{"formula": "amorphous SiO2 of ordinary density, built by bond switching", "case": "reaction Si-O + HCl → Si-Cl + H-O of one molecule with one Si-O bond, mean over 3 typical bonds", "xc": "r2SCAN+rVV10", "remark": "barely checked against measurements; the glass is a bond-switching model; probably about 0.2 eV too low, to judge by coupled cluster on molecules; at some sites the attacked bond doesn't fully break", "saddle-point energy (isolated molecule + pristine glass taken as zero) [eV]": 1.79, "E_act with respect to the molecule's most favorable state next to the bond [eV]": 1.82}
{"formula": "hydrogenated amorphous silicon carbide (a-SiC:H, 42 at.% H, Si40C44H60 cell)", "case": "reaction Si-Si + HBr → Si-Br + H-Si of one molecule with one Si-Si bond, minimum over the sampled bonds of this type", "xc": "PBE0-D3(BJ) on r2SCAN+rVV10 geometries", "remark": "barely checked against measurements; the glass is a bond-switching model; probably about 0.2 eV too low, to judge by coupled cluster on molecules", "saddle-point energy (isolated molecule + pristine glass taken as zero) [eV]": 1.25}